Relaxed structures from a DFT study of As on Sn's site in free-standing monolayer 1T-SnSe2

They can include metastable forms and reference structures, such as a clean host or a free molecule. Learned potentials proposed many of the starting structures, and made any amorphous part.

A slab (AsSe72Sn35, charge -1), relaxed in rev-vdW-DF2:
108
Lattice="23.0873 0 0 -11.5437 19.9942 0 0 0 19" pbc="T T F"
Se 1.916 1.11 7.894
Se 5.753 1.105 7.896
Se 9.62 1.106 7.899
Se 13.471 1.106 7.907
Se 17.334 1.104 7.912
Se 21.167 1.11 7.901
Se -0.001 4.45 7.904
Se 3.83 4.432 7.905
Se 7.691 4.441 7.896
Se 11.546 4.438 7.9
Se 15.398 4.44 7.906
Se 19.255 4.43 7.914
Se -1.915 7.781 7.913
Se 1.914 7.782 7.911
Se 5.765 7.776 7.905
Se 9.616 7.777 7.897
Se 13.473 7.776 7.9
Se 17.322 7.774 7.91
Se -3.843 11.107 7.91
Se 0 11.107 7.918
Se 3.843 11.109 7.912
Se 7.69 11.112 7.902
Se 11.543 11.112 7.895
Se 15.396 11.11 7.902
Se -5.76 14.442 7.898
Se -1.922 14.438 7.91
Se 1.924 14.439 7.915
Se 5.76 14.445 7.906
Se 9.621 14.462 7.902
Se 13.464 14.46 7.898
Se -7.692 17.77 7.888
Se -3.844 17.761 7.895
Se 0.002 17.769 7.906
Se 3.847 17.762 7.908
Se 7.69 17.771 7.9
Se 11.542 17.781 7.894
As 0.001 -0.001 9.496
Sn 3.798 0 9.491
Sn 7.677 0 9.492
Sn 11.544 0 9.501
Sn 15.411 0 9.507
Sn 19.291 0 9.505
Sn -1.898 3.288 9.507
Sn 1.898 3.288 9.502
Sn 5.756 3.323 9.494
Sn 9.614 3.329 9.494
Sn 13.474 3.328 9.501
Sn 17.331 3.323 9.508
Sn -3.838 6.648 9.51
Sn 0 6.646 9.512
Sn 3.838 6.648 9.505
Sn 7.69 6.661 9.495
Sn 11.543 6.664 9.495
Sn 15.397 6.661 9.503
Sn -5.772 9.997 9.505
Sn -1.924 9.99 9.514
Sn 1.924 9.99 9.514
Sn 5.771 9.997 9.504
Sn 9.619 10.004 9.494
Sn 13.467 10.004 9.494
Sn -7.705 13.346 9.495
Sn -3.854 13.332 9.505
Sn 0 13.329 9.513
Sn 3.854 13.333 9.51
Sn 7.705 13.346 9.5
Sn 11.543 13.348 9.492
Sn -9.644 16.705 9.493
Sn -5.787 16.671 9.492
Sn -1.93 16.665 9.502
Sn 1.93 16.665 9.509
Sn 5.788 16.671 9.506
Sn 9.644 16.706 9.499
Se 0.002 2.216 11.106
Se 3.854 2.221 11.098
Se 7.696 2.23 11.092
Se 11.541 2.224 11.096
Se 15.389 2.231 11.105
Se 19.236 2.222 11.11
Se -1.921 5.533 11.105
Se 1.923 5.532 11.101
Se 5.783 5.547 11.097
Se 17.305 5.55 11.106
Se 9.619 5.553 11.091
Se 13.465 5.554 11.097
Se -3.853 8.883 11.106
Se 0 8.88 11.112
Se 3.853 8.882 11.104
Se 7.7 8.885 11.095
Se 11.543 8.887 11.091
Se 15.387 8.887 11.098
Se -5.779 12.22 11.098
Se -1.929 12.218 11.108
Se 1.928 12.217 11.11
Se 5.779 12.218 11.101
Se 9.63 12.213 11.094
Se 13.458 12.214 11.093
Se 11.545 15.546 11.096
Se -7.711 15.564 11.088
Se -3.855 15.556 11.098
Se -0.002 15.557 11.105
Se 3.854 15.554 11.107
Se 7.713 15.563 11.097
Se -9.621 18.885 11.096
Se -5.79 18.89 11.085
Se -1.928 18.888 11.095
Se 1.924 18.888 11.102
Se 5.791 18.89 11.101
Se 9.626 18.884 11.103
